First-principles data

schiavinatoite (NbBO4), (101) surface; r2SCAN+rVV10; ionization potential: 7.45 eV
MgCd2ZnSb4 in Pc, (010) surface; r2SCAN; ionization potential: 4.62 eV
Mg3ZnInAsSe4(11-20) surface in R3m, no. 160; r2SCAN; ionization potential: 5.56 eV
Al3SbTe3(120) surface in Pmm2, no. 25; r2SCAN+rVV10; ionization potential: 5.17 eV
Cs2TlSc(BO3)2(001) surface in P2_1, no. 4; r2SCAN; ionization potential: 4.48 eV
LuCu6Ta7O22(100) surface in C2, no. 5; r2SCAN; ionization potential: 5.51 eV
BiSnSbO6 in P312, (0001) surface; r2SCAN; ionization potential: 5.76 eV
GeWO4(201) surface in P2_13, no. 198; r2SCAN+U; ionization potential: 6.96 eV
Al2CO in I-42d, (110) surface; r2SCAN+rVV10; ionization potential: 5.14 eV
SiS2F12(0001) surface in R-3m, no. 166; r2SCAN+rVV10; ionization potential: 7.97 eV
LiCu2VS4 in P-42m, (001) surface; r2SCAN; ionization potential: 4.97 eV
Gd2ZnAs2O(0001) surface in R-3m, no. 166; r2SCAN; ionization potential: 4.23 eV